[DFT-r2SCAN] FeNi3Pt2 in Fmmm: magnetisation = 0.95 T, spin polarisation at Fermi level = -72 %
[r2SCAN+U+rVV10] Tl2NiMn2O6 in R-3: magnetisation = 0.29 T
[DFT-r2SCAN] NpB2 in P6/mmm: magnetisation = 0.97 T, spin polarisation at Fermi level = 31 % [expt.: saturation moment per atom 0.1 μB (AlB2 type, approximate, magnetization)]
[r2SCAN+rVV10] Ag2MnSbSe4 in Pmn21: magnetisation = 0.22 T, spin polarisation at Fermi level = 11 %